a free-standing (101) film of 5 cation layers cut from tetragonal (P42/nmc) HfO2, indexed on a 3.6 × 3.6 × 5.2 Å cell, with 6 H2O taken up on each face per 45 Å² cell; r2SCAN+rVV10 (remark: not checked against measurements); Δd_1,2/d_bulk (cation layers counted from the surface, average of both surfaces) 1.1 %; Δd_2,3/d_bulk (cation layers counted from the surface, average of both surfaces) 0.6 %
antipolar Pbca ZrO2 (201) slab in vacuum (8 cation layers), reference cell for hkl: 10.1 × 5.3 × 5.1 Å, adsorbate loading per face: 3 H2O per 75 Å²; r2SCAN+rVV10 (remark: not checked against measurements); Δd_1,2/d_bulk (cation layers counted from the surface, average of both surfaces) -11.2 %; Δd_2,3/d_bulk (cation layers counted from the surface, average of both surfaces) 5.2 %; Δd_3,4/d_bulk (cation layers counted from the surface, average of both surfaces) -1.2 %; Δd_4,5/d_bulk (cation layers counted from the surface, average of both surfaces) 1.0 %